DFT results

* Li2PO2N (Cmc21): HSE06 hybrid DFT calculated direct band gap 7.69 eV